{"compound": "Pt3PbSb2", "space_group": "Cmcm", "system": "(010) surface", "method": "DFT (r2SCAN)", "remark": "on (010), nearest to Pt", "H2S dissociation barrier starting from the gas-phase molecule at the r2SCAN level [eV]": 0.33, "ΔE‡_diss(H2S*, r²SCAN) [eV]": 0.47, "ETS for H2S dissociation in r2SCAN [eV]": 0.33}
{"compound": "NiZn3", "space_group": "Pm-3m", "system": "(111) surface", "method": "DFT (r2SCAN)", "remark": "on (111), nearest to Ni", "H2S dissociation barrier starting from the gas-phase molecule at the r2SCAN level [eV]": 0.10, "ΔE‡_diss(H2S*, r²SCAN) [eV]": 0.22, "ETS for H2S dissociation in r2SCAN [eV]": 0.1, "dissociative chemisorption energy of H2S with fragments on neighbouring sites at the r²SCAN level [eV]": -0.82}
{"compound": "tetragonal BiPd6Mg5(001) surface", "space_group": "P4/mmm", "method": "DFT (r2SCAN)", "remark": "on (001), next to Pd", "H2S dissociation barrier starting from the gas-phase molecule at the r2SCAN level [eV]": 0.30, "ΔE‡_diss(H2S*, r²SCAN) [eV]": 0.48, "ETS for H2S dissociation in r2SCAN [eV]": 0.3}
{"compound": "tetragonal TlPt4Pd2Mg5(001) surface", "space_group": "P4/mmm", "method": "DFT (r2SCAN)", "remark": "on (001), S nearest to Tl, H to Pd", "H2S dissociation barrier starting from the gas-phase molecule at the r2SCAN level [eV]": 0.55, "ΔE‡_diss(H2S*, r²SCAN) [eV]": 0.69, "ETS for H2S dissociation in r2SCAN [eV]": 0.55}